DFT results

Calculations on the (010) surface plane of orthorhombic Ga2InP2As in Imm2 (12.0-Å-thick slab) with PET-OMAD-S (machine-learned potential) yield an E_surf of 0.82 J m⁻². Calculations on the (001) surface plane of rocksalt magnesium sulphide in Fm-3m (7.8-Å-thick slab) with PET-OMAD-S+D3(BJ) (machine-learned potential) yield an E_surf of 0.81 J m⁻². With LDA, we obtain for the (11-20) surface of InGaMgO4 in R3m (5.0 Å film) an E_surf of 1.45 J m⁻². Calculations on the (10-10) surface plane of hexagonal tungsten mononitride in P6_3mc (10.0-Å-thick slab) with PBEsol yield an E_surf of 1.37 J m⁻². With PBE, we obtain for the (11-20) surface plane of rhombohedral ZnGaPS in R3m (7.6-Å-thick slab) (remark: doubtful: it includes the strain energy of another functional's geometry) an E_surf of 0.57 J m⁻². With WC, we obtain for the (110) surface plane of cubic AuAlGa in F-43m (8.5-Å-thick slab) (remark: doubtful: it includes the strain energy of another functional's geometry) an E_surf of 1.09 J m⁻². Calculations on the (11-20) surface plane of trigonal CaZn2AsSb in P3m1 (8.5-Å-thick slab) with PBEsol yield an E_surf of 0.58 J m⁻². Calculations on the (11-20) surface plane of rhombohedral ordered Sc0.5Ga0.5N in R-3m (6.2-Å-thick slab) with PBE (remark: doubtful: it includes the strain energy of another functional's geometry) yield an E_surf of 1.89 J m⁻². With EAM (force field), we obtain for the (110) surface plane of cubic gold in Im-3m (4.6-Å-thick slab) an E_surf of 1.24 J m⁻². Measurements on Au (fcc, Fm-3m) find a mean surface energy of 1.4 J/m² (solid surface tension). Calculations on the (100) surface of Nb2CTe in Imm2 (6.4 Å film) with PBEsol (remark: doubtful: it includes the strain energy of another functional's geometry) yield an E_surf of 0.94 J m⁻². With PBE, we obtain for the (001) surface plane of rocksalt calcium sulphide (8.5-Å-thick slab) (remark: doubtful: it includes the strain energy of another functional's geometry) an E_surf of 0.41 J m⁻². Calculations on the (010) surface plane of orthorhombic TiNbGe4 in Amm2 (3.7-Å-thick slab) with PBE yield an E_surf of 1.41 J m⁻².